Within CCSD(T)//ωB97X-D3(BJ), the gas-phase abstraction Ta(CH3)3Cl2 + H → Ta(CH3)3Cl + HCl (remark: the same calculation in ωB97M-V missed its lab check on transition metals' reaction enthalpies; strong spin-orbit coupling is left out) is found to have a heat of reaction ΔH at 298 K of -2.9 kJ mol⁻¹.
Within transition-state theory on r2SCAN+rVV10, tricarbonyl(trimethylenemethane)ruthenium adsorbed on a full inhibitor layer of aniline (bound by aniline + OH* → C6H6N* + H2O; 2.7 per nm²), less one molecule per cell, on a-TiO₂ slab with 4.1 surface OH per nm² (lateral cell area: 1.46 nm²) (remark: not checked against measurements; one patch of a glass that a learned potential made; with estimated vibrations) is found to have a molecular desorption activation energy from the local Arrhenius slope at 250 °C of 0.66 eV, a log10(ν_des / s⁻¹) for desorption of the intact molecule at 250 °C of 17.6, a log10 of the first-order rate constant for molecular desorption in s⁻¹ at 150 °C of 9.7, a log10 of the first-order rate constant for molecular desorption in s⁻¹ at 250 °C of 11.2 and a log10 of the first-order rate constant for molecular desorption in s⁻¹ at 350 °C of 12.2.
the splitting of a free, rearranged WOCl₄(C₂H₄)⁺ ion into neutral WOCl₃(C₂H₄) and a singly charged chlorine cation was studied in ωB97M-V//ωB97X-D3(BJ) (remark: not checked against measurements), where its reaction energy for dissociation at 0 K equals 6.08 eV.
An H atom (of a hydroxyl; nearest O at 0.983 and 1.96 Å; its O has In at 2.11 Å (which has 6 O), In at 2.14 Å (6 O)) at interstitial H (charge -1; as a hydroxyl; nearest metals In at 2.6 Å, Ga at 2.7 Å, In at 2.7 Å, In at 3.1 Å and Zn at 3.2 Å) in amorphous mixed oxide of indium, gallium and zinc in the atomic proportions 10:1:1 was studied in LAK on r2SCAN geometries (remark: such values missed their lab check, which had only other elements; a learned potential made the glass; metals trap two of the electrons, and in HSE06 such forms are almost never as stable as charge +1; includes a lasting rearrangement of the glass), where its ²H C_Q equals 0.241 MHz and its electric-field-gradient (EFG) asymmetry η equals 0.07.